Simulation summary

formula, system, functional, remark, theoretical mean energy of the second-lowest impurity band in the gap (above the valence band edge) [eV], theoretical bottom of the second-lowest impurity band in the gap (above the valence band edge) [eV], theoretical top of the second-lowest impurity band in the gap (above the valence band edge) [eV], filling of the second-lowest impurity band in the gap [%], share on Sn of the second-lowest impurity band in the gap [%], share on Sn's neighbors of the second-lowest impurity band in the gap [%]
3C-SiC (F-43m) with Sn on 3.7% of the C sites (1.8×10²¹ cm⁻³), "periodic array of neutral dopants, at the undoped r2SCAN lattice, no spin-orbit coupling", LAK on r²SCAN geometries, not checked against measurements; the valence band edge is ill-defined, 1.16, 0.79, 1.54, 100, 34, 21